DFT results

At the r²SCAN+U level, triclinic Na5Ca3Sb2O10 in P1, no. 1 shows a calculated density of 4.07 g/cc and a signed distance to the hull of all other phases (positive above) of 63 meV atom⁻¹.